Au-Cu compound Au3Cu2 (#164) by r2SCAN meta-GGA → ΔEf 0.02 eV atom⁻¹
Hf3GaC (hafnium gallium carbide) (#221) by r2SCAN meta-GGA → ΔEf -0.56 eV atom⁻¹